Calculations on HgZn$_2$Si$_8$P$_2$ [P-3m1, trigonal] with r2SCAN+rVV10 yield a theoretical density of 3.75 g cm⁻³, an energy relative to competing phases of 58 meV per atom and an E$_{coh}$ of 3.89 eV/atom. Calculations on LaCo4AlO3N [P4mm] with DFT-r2SCAN yield a theoretical density of 6.77 g cm⁻³, an energy relative to competing phases of 359 meV per atom and a Fermi-level density of states of 0.23 per eV per atom. Calculations on Mg$_8$ZnMo$_{15}$O$_{32}$ [Cm, monoclinic] with r2SCAN+U yield a theoretical density of 5.46 g cm⁻³ and an energy relative to competing phases of 15 meV per atom. Calculations on cubic Laves phase ScFe$_2$ with DFT-r2SCAN yield a theoretical density of 5.98 g cm⁻³, an energy relative to competing phases of -75 meV per atom, an E$_{coh}$ of 4.61 eV/atom and a Fermi-level density of states of 0.64 per eV per atom. With DFT-r2SCAN, we obtain for Hf$_{29}$TiO$_{32}$N$_{18}$ [Cm, monoclinic] a theoretical density of 8.97 g cm⁻³ and an energy relative to competing phases of 33 meV per atom. With DFT-r2SCAN, we obtain for Zn2SiO4-V [Imma] a theoretical density of 5.35 g cm⁻³, an energy relative to competing phases of 83 meV per atom and an E$_{coh}$ of 4.89 eV/atom. Experiment gives it a density of 5.34 g/cm³ (beta (modified spinel)). With r2SCAN+rVV10, we obtain for Rb$_2$AsI$_5$ [I4mm, tetragonal] a theoretical density of 4.09 g cm⁻³, an energy relative to competing phases of 41 meV per atom and an E$_{coh}$ of 2.44 eV/atom. Calculations on K4CuCl5 [C2/m] with DFT-r2SCAN yield a theoretical density of 2.14 g cm⁻³ and an E$_{coh}$ of 3.25 eV/atom. Calculations on Ba3In2Ge2Br2 [P63/mmc] with r2SCAN+rVV10 yield a theoretical density of 5.21 g cm⁻³, an energy relative to competing phases of 82 meV per atom, an E$_{coh}$ of 3.77 eV/atom and a Fermi-level density of states of 0.21 per eV per atom. Calculations on Bi$_2$Be$_2$SiO$_7$ [P-42$_1$m, tetragonal] with r2SCAN+rVV10 yield a theoretical density of 7.01 g cm⁻³, an energy relative to competing phases of 22 meV per atom and an E$_{coh}$ of 5.49 eV/atom. With DFT-r2SCAN, we obtain for BaNb$_2$O$_4$ [Pbcn, orthorhombic] a theoretical density of 6.40 g cm⁻³, an energy relative to competing phases of 57 meV per atom and an E$_{coh}$ of 6.58 eV/atom. Calculations on Zr$_6$C$_2$N [C2/m, monoclinic] with DFT-r2SCAN yield a theoretical density of 6.37 g cm⁻³, an energy relative to competing phases of 49 meV per atom, an E$_{coh}$ of 6.94 eV/atom and a Fermi-level density of states of 0.74 per eV per atom. Calculations on La2SeS [R-3m] with DFT-r2SCAN yield a theoretical density of 5.98 g cm⁻³, an energy relative to competing phases of -3 meV per atom, an E$_{coh}$ of 5.68 eV/atom and a Fermi-level density of states of 0.48 per eV per atom. With DFT-r2SCAN, we obtain for CsLaIr$_4$Si$_4$ [P4/mmm, tetragonal] a theoretical density of 9.08 g cm⁻³, an energy relative to competing phases of 46 meV per atom, an E$_{coh}$ of 5.99 eV/atom and a Fermi-level density of states of 0.39 per eV per atom. Calculations on Ga2Ge2O7 [C2/c] with DFT-r2SCAN yield a theoretical density of 4.98 g cm⁻³, an energy relative to competing phases of 36 meV per atom and an E$_{coh}$ of 4.93 eV/atom. Calculations on Zr$_2$NbCN$_2$ [I4/mmm, tetragonal] with DFT-r2SCAN yield a theoretical density of 7.36 g cm⁻³, an E$_{coh}$ of 7.33 eV/atom and a Fermi-level density of states of 0.294 per eV per atom. With r2SCAN+rVV10, we obtain for In$_3$Te$_2$Se [I4/mmm, tetragonal] a theoretical density of 6.68 g cm⁻³, an energy relative to competing phases of 76 meV per atom, an E$_{coh}$ of 3.04 eV/atom and a Fermi-level density of states of 0.47 per eV per atom. With r2SCANh, we obtain for Mg$_5$Ti$_2$Nb$_2$C$_3$O$_6$ [P-3m1, trigonal] a theoretical density of 4.97 g cm⁻³ and an energy relative to competing phases of 45 meV per atom. Calculations on TiSnF8 [Cmmm] with r2SCAN+rVV10 yield a theoretical density of 4.35 g cm⁻³, an energy relative to competing phases of 24 meV per atom and an E$_{coh}$ of 4.69 eV/atom. With DFT-PBEsol, we obtain for Tm$_4$GaTe$_3$ [P2/c, monoclinic] a theoretical density of 8.86 g cm⁻³, an energy relative to competing phases of 10 meV per atom and a Fermi-level density of states of 0.30 per eV per atom. Calculations on MgHf$_5$N$_6$ [C2/m, monoclinic] with DFT-r2SCAN yield a theoretical density of 12.17 g cm⁻³, an energy relative to competing phases of 22 meV per atom, an E$_{coh}$ of 7.02 eV/atom and a Fermi-level density of states of 0.23 per eV per atom. With r2SCANh, we obtain for RaZn$_7$Sc$_{15}$GaO$_{32}$ [Cm, monoclinic] a theoretical density of 4.74 g cm⁻³ and an energy relative to competing phases of 76 meV per atom. Calculations on Hf$_2$CN [P6$_3$/mmc, hexagonal] with DFT-r2SCAN yield a theoretical density of 12.91 g cm⁻³, an energy relative to competing phases of 178 meV per atom, an E$_{coh}$ of 7.67 eV/atom and a Fermi-level density of states of 0.26 per eV per atom. With DFT-r2SCAN, we obtain for Ca$_2$Pt(OH)$_2$S$_2$ [C2/m, monoclinic] a theoretical density of 4.24 g cm⁻³, an energy relative to competing phases of 97 meV per atom and an E$_{coh}$ of 4.59 eV/atom.